First-principles data

| Compound | Symmetry | System | Method | Remark | Result |
|---|---|---|---|---|---|
| ordered Ga1.5Al0.5BN3 | Cm, monoclinic | - | DFT-LDA | - | formation energy per atom -0.79 eV atom⁻¹ |
| ordered Ge0.5Si2.5N4 | I-4, tetragonal | (110) in-plane biaxial strain of +1% | HSE06@PBE | - | calculated energy gap 5.03 eV |
| Zn2AsBr | R3m | +1.5% shear strain between [0001] and [1-100] | optB88-vdW | without LO-TO splitting | maximum zone-center phonon frequency (no LO-TO splitting) 265 1/cm |
| CdCoIn4 | I4/mcm, tetragonal | - | DFT (PBE) | - | formation energy per atom 0.07 eV atom⁻¹ |